Simulation summary

Compound, Space group, System, Theory, Remark, Result
gaseous AlMe2(NH3), -, name: amminedimethylaluminium, binary-encounter-Bethe (BEB) theory on G0W0 levels//ωB97X-D3(BJ), not checked against measurements, total electron-impact ionization cross section at 8 eV 0.669 Å²; total electron-impact ionization cross section at 10 eV 1.37 Å²; total electron-impact ionization cross section at 12 eV 2.27 Å²; total electron-impact ionization cross section at 15 eV 4.11 Å²; total electron-impact ionization cross section at 20 eV 7.23 Å²; total electron-impact ionization cross section at 30 eV 11.3 Å²
bare β-Si3N4(0001), -, "band of the symmetric N-C stretch of CH3 bonded to N (mixed with the rock of CH3 bonded to N; Si-N stretch of N bonded to two C and Si; one mode per cell) at the reacting site after the step SiMe3(NMe2) → SiMe3* + NMe2*, 1.5 nm² cell", r2SCAN+rVV10, such values missed their lab check in r2SCAN+rVV10; the product may have lower forms, harmonic wavenumber 1020 cm-1; harmonic wavenumber with D in place of H 854 cm-1
ScF3(100) at its fivefold site, -, "ligand transfer F* + BCl3 → Cl* + BFCl2, which hands Cl to a top Sc atom (originally bonded to 5 F; already with 1 Cl in place of as many F), 1.62 nm² supercell", HSE06-D3(BJ)//r2SCAN+rVV10, not checked against measurements; other bonds change too; the product has a lower form, reaction energy (from the separated reactants to the separated products) 0.14 eV; desorption energy of the gaseous product 0.64 eV
amorphous InGaZnO_x (In/Ga/Zn molar ratio 4/1/1), -, "O atom (bonded to 3 In at 2.03 to 2.13 Å) (the lower in coupling of 2 such), defect-free, melt-quenched sample 7", r2SCAN with semicore states, such values missed their lab check; a learned potential made the glass, quadrupole coupling C_Q of ¹⁷O 5.29 MHz
a-InGaZnO4, -, hydroxyl's O at interstitial H (charge +1), r2SCAN with a full core hole, such values missed their lab check; a learned potential made the glass; some sites aren't minima in HSE06; some sites include a lasting rearrangement of the glass, "centroid of the O K-edge absorption (over 528 to 548 eV, with 1 eV broadening, calibrated to ZnO's measured peak, mean over the 9 sites where it's bonded to 1 In and 1 Ga) 539.51 eV; centroid of the O K-edge absorption (over 528 to 548 eV, with 1 eV broadening, calibrated to ZnO's measured peak, mean over the 12 sites where it's bonded to 1 In and 2 Zn) 539.44 eV; shift of the onset of the O K-edge absorption (relative to the same atom without the defect, mean over 66 sites) 1.86 eV; shift of the onset of the O K-edge absorption (relative to the same atom without the defect, lowest of 66 sites) 1.07 eV"
individual Sb atom on an uncovered RuAl(110) substrate, -, -, transition-state theory on RPBE with rev-vdW-DF2's prefactor, the same calculation in r2SCAN+rVV10 missed its lab check on barriers, rate per path of hopping in the easiest direction (25 °C) 33 s⁻¹; rate per path of hopping in the easiest direction (100 °C) 4900 s⁻¹; rate per path of hopping in the easiest direction (250 °C) 1.5e+06 s⁻¹; rate per path of hopping in the easiest direction (400 °C) 3.5e+07 s⁻¹
reaction Si3H8* + Cl* → SiH3SiH2SiH2* + HCl* on Ru/Si-terminated CsCl-type RuSi(110) precovered with 7.2 Cl per nm², -, supercell area of 0.97 nm², harmonic transition-state theory on rev-vdW-DF2, "this method missed its lab check on clean surfaces' barriers; the surface itself rearranges; the layer rearranges into a higher form than its reference, and a lower one may exist; it may split as it lands; the barrier may be too high, as the path starts above the reactants' lowest state; the barrier may be too low, as DFT didn't follow the whole path", "log10 of the forward rate constant in s⁻¹ (200 °C, per site at unit coverages) -12.9; log10 of the forward rate constant in s⁻¹ (300 °C, per site at unit coverages) -8.2; log10 of the forward rate constant in s⁻¹ (400 °C, per site at unit coverages) -4.9"
diamond-cubic Ge, Fd-3m, "Au on Ge's site, at the measured lattice, charge -2, spin 1/2, about Cs symmetry, nucleus: Ge with 4 Ge at 2.45 to 2.46 Å, 4.05 Å from the atom with the most spin, mean of 2 alike", DD-PBE0 on HSE06 geometries, sensitive to the k-mesh; the isotropic part lacks core polarization, isotropic ⁷³Ge hyperfine coupling a -10.0 MHz; axial ⁷³Ge hyperfine coupling b (A∥ = a + 2b) -1.82 MHz
wurtzite AlN, P63mc, "Ge on Al's site next to a vacancy of N, charge -3, spin 1/2, about Cs symmetry, nucleus: Al with 4 N at 1.81 to 1.94 Å, 3.27 Å from the atom with the most spin, mean of 2 alike", DD-PBE0 on HSE06 geometries, the isotropic part lacks core polarization, isotropic ²⁷Al hyperfine coupling a -4.50 MHz; axial ²⁷Al hyperfine coupling b (A∥ = a + 2b) 0.22 MHz
monoclinic HfO2, P21/c, "Ca on Hf's site, charge -1, spin 1/2, about C1 symmetry, nucleus: O with 3 Hf at 2.04 to 2.19 Å, 2.74 Å from the atom with the most spin", r2SCAN on HSE06 geometries, this charge is never the stable one, net spin on the atom (in its Voronoi cell) 0.058 electrons
TaC, Fm-3m, "vacancy-mediated Ca diffusion, occupying the Ta lattice site, associated with a missing Ta atom", optB86b-vdW on r2SCAN geometries, not checked against measurements; a saddle isn't fully relaxed; activation energies built on it missed their lab check, migration barrier (in all three dimensions) 5.55 eV; top of the highest hop in which the guest moves (above the lowest guest-vacancy pair) 4.31 eV
wz-Zn0.67Mg0.33O with a cation-site Be concentration of 4.17%, -, "no applied stress, one SQS realization with cell contents Zn30Mg16Be2O48", r2SCAN+rVV10, not checked against measurements, electromechanical coupling kt² 12.4 %
Ni at the Σ3 (111)[1-10] symmetric tilt grain boundary (coherent twin) in fcc Rh, -, 1.33 solute atoms per nm², RPBE, the same calculation in r2SCAN missed its lab check, segregation energy from its most stable site in bulk Rh (negative if bound) (most stable site) -0.03 eV
Ni3Sn4, C2/m, "Ni3Sn4-type structure, axes b < c < a, β = 105°, in shear on (100) along [010], other stresses relaxed", DFT (r2SCAN), -, shear modulus (at small strain) 54 GPa
splitting of adsorbed CN into adsorbed carbon and adsorbed N on Al-terminated Ni2Al3(10-11), -, -, rev-vdW-DF2, this method missed its lab check, activation barrier from the adsorbed reactant 1.72 eV
OH-terminated m-ZrO2(-111) (4.5 bridging OH nm⁻²), -, "C atom (bonded to 3 H and C; one of 4 alike) of intact adsorbed Hf(NEtMe)4, adsorbate coverage of 0.75 per nm²", r2SCAN ΔSCF on r2SCAN+rVV10 geometries, "its lab check passed, but had no case like this; at best metastable, as a reacted form is lower; a bond of the surface opens", "core-level C 1s binding energy (from the vacuum level of the adsorbate-free surface, calibrated to one measured line) 289.37 eV"
Mo, Im-3m, "pair of boron and carbon interstitials, supercell size: 108 sites", RPBE on rescaled r2SCAN geometries, "not checked against measurements; the interaction reaches far, so further shells and periodic images may matter; only an order of magnitude, with no vibrational entropy", "log10 of the equilibrium pairing constant (the pairs' concentration over the product of the lone atoms', all per host atom, in dilute solution at 100 °C) 5.5; log10 of the equilibrium pairing constant (the pairs' concentration over the product of the lone atoms', all per host atom, in dilute solution at 400 °C) 3.3"
CoSi, P2_13, N_i migration, r2SCAN + harmonic transition-state theory, not checked against measurements, log10 of the diffusivity in m²/s (100 °C) -21.0; log10 of the diffusivity in m²/s (400 °C) -14.7; log10 of the diffusivity in m²/s (800 °C) -11.7; activation energy of diffusion (Arrhenius slope at 400 °C) 1.06 eV; log10 of the diffusion prefactor D0 in m²/s (400 °C) -6.8
cubic BAs, F-43m, "substitutional Be on the B site neighboring substitutional Si on the B site (Be_B–Si_B), lowest-energy structure taken separately for each charge", DD-r2SCAN, not checked against measurements, lowest principal value of the elastic dipole (positive if it expands the crystal) (charge 0) 16.2 eV; middle principal value of the elastic dipole (positive if it expands the crystal) (charge 0) 17.6 eV; highest principal value of the elastic dipole (positive if it expands the crystal) (charge 0) 17.8 eV
Al, Fm-3m, "free-standing [110] nanowire (d = 2.66 nm), temperature 300 K, axial current flow, 99 atoms in the 1D unit cell", RPBE on rescaled r2SCAN geometries, not checked against measurements, ballistic conductance (Fermi level shifted by +0.1 eV) 64.6 G₀
P-4m2 InAlP2 doped with 1.4×10²¹ cm⁻³ Mg (12.5% of the Al sites), -, "ordered alloy, periodically repeated neutral dopants, lattice constants fixed at the undoped r2SCAN values, no SOC", DFT (r2SCAN), the same calculation in HSE06 missed its lab check, optical effective mass of the holes 0.727 m_e; unscreened plasma energy 1.61 eV
"bilayer with HfSe2 below and SnSSe above, AbC BaC stacking, SnSSe layered S-Sn-Se from the bottom", -, "sites labeled bottom to top, uppercase for anions and lowercase for cations, strained to the same lattice parameter", rev-vdW-DF2 with spin-orbit coupling, "not checked against measurements; rough, as the gap is nearly or fully closed", valence band maximum relative to the vacuum above (at Γ) -5.351 eV; share of the valence band maximum on layer 1 from the bottom 100 %; share of the valence band maximum on layer 2 from the bottom 0.00 %; conduction band minimum relative to the vacuum above (at M) -5.309 eV; share of the conduction band minimum on layer 1 from the bottom 18 %; share of the conduction band minimum on layer 2 from the bottom 82 %
reaction Cu(hfac)(cod)* → Cu(CF3C(O)CC(CF3)O)(cod)* + H* on Al-terminated θ-CuAl2(001) precovered with 21.9 Cu per nm², -, "1.83 nm² cell, cod: 1,5-cyclooctadiene, hfac: hexafluoroacetylacetonate", RPBE//rev-vdW-DF2, "the barrier may be far too high, as the path may not begin at the reactant's lowest pose; counts from the reactant's rearranged layer; the top may be too high, as its layer is in a higher form than the reactant's; the layer is metastable; the clean surface was searched harder than the layer; it binds differently on the clean surface", "energy of the transition state less that on the clean surface, both relative to the gas 0.25 eV"
hexagonal GaN, -, "substitutional B on the Ga site neighboring substitutional Ca on the Ga site (B_Ga–Ca_Ga), charge state 0, total spin 1/2, point group approx. Cs", DD-PBE0 on HSE06 geometries, -, net spin on all the B atoms 0.00 electrons; net spin on all the Ca atoms 0.00 electrons; net spin on all the Ga atoms -0.01 electrons; net spin on all the N atoms 1.01 electrons
bixbyite Sc2O3, -, "substitutional Zr on the Sc site (Zr_Sc), Sc site surrounded by 6 O atoms averaging 2.12 Å away, m_tot(q = 0) = 1 μB, m_tot(q = -1) = 0 μB", HSE06 + one-dimensional multiphonon theory, "one charge is never the lowest (negative U); such values missed their lab check badly, and real capture can be far faster", direct multiphonon capture cross-section at 300 K (electron capture at charge 0) 4.8e-16 cm²; direct multiphonon capture cross-section at 150 K (electron capture at charge 0) 5.2e-16 cm²; direct multiphonon capture cross-section at 450 K (electron capture at charge 0) 4.8e-16 cm²; direct multiphonon capture coefficient at 300 K (electron capture at charge 0) 5.4e-09 cm³/s; activation energy of the capture cross-section near 300 K (electron capture at charge 0) 0.00 eV
"3C-SiC:Se (F-43m, [Se] = 1.5×10²¹ cm⁻³, 3.12% of C sites)", -, "neutral dopants on a regular lattice, r2SCAN cell of the dopant-free crystal, SOC off", TASK on r2SCAN geometries, not checked against measurements, shift on doping of the lowest level into which the conduction band edge splits -0.777 eV; spectral weight of the lowest level into which the conduction band edge splits 32 %; shift on doping of the second-lowest level into which the conduction band edge splits 0.008 eV; spectral weight of the second-lowest level into which the conduction band edge splits 66 %
an O vacancy with added F near the interface of orthorhombic Hf0.5Zr0.5O2(100) on amorphous Al2O3, -, 0.0 Å into the amorphous Al2O3 from interface 1, DFT (r2SCAN), one site in one model; not checked against measurements, binding energy (positive if bound) relative to a free F atom (charge +1 before and after) 6.88 eV; binding energy (positive if bound) relative to a free F atom (charge 0 before and after) 6.16 eV; binding energy (positive if bound) relative to a free F atom (charge -1 before and after) 6.16 eV; binding energy (positive if bound) relative to a free F atom (Fermi level at the CBM of orthorhombic Hf0.5Zr0.5O2) 6.16 eV
the gas-phase ligand exchange Co(Me-amd)2 + Zn(C2H5)2 → Co(Me-amd)(C2H5) + Zn(Me-amd)(C2H5), -, "Me-amd: N,N'-dimethylacetamidinate", r2SCAN-D4//ωB97X-D3(BJ), not checked against measurements; a ground state's spin is unsure, reaction enthalpy at 298 K 55.6 kJ/mol
rock salt AlN with Ca on 25% of the cation sites and Sn on 25% of the cation sites, -, "stress-free, one quasi-random Al24Ca12Sn12N48 cell", DFT (PBEsol), not checked against measurements, lattice constant a 4.437 Å
intermediate of the gas-phase ligand exchange Ti(N(CH3)2)2Cl2 + Al(CH3)3 → Ti(N(CH3)2)2(CH3)Cl + Al(CH3)2Cl, -, "singlet state, after bond formation but before bond cleavage", PW6B95-D3(BJ)//ωB97X-D3(BJ), not checked against measurements, enthalpy at 298 K relative to the separated reactants -33.5 kJ/mol
"elementary step RhCl2* → RhCl* + Cl* on RhAl(110) (Al/Rh termination, CH precoverage 7.9 nm⁻²)", -, supercell area of 1.01 nm², RPBE//rev-vdW-DF2, this method puts whole depositions too far uphill; the surface itself rearranges; the search may have missed a lower arrangement of the layer, reaction energy (each species adsorbed separately) 0.14 eV
freestanding anatase (I41/amd) TiO2 (101) slab with 6 cation layers, -, "2×1 cell, bare, La–F codoped (1 La for Ti, 1 F for O) per 39 Å² cell, dopants in the outermost cation layer", r2SCAN+rVV10, not checked against measurements, mean effective coordination number of La 4.8; mean bond length of La 2.289 Å; mean Bader charge of La 2.21 e; mean number of cations bound to F 2; mean bond length of F 2.200 Å; mean Bader charge of F -0.79 e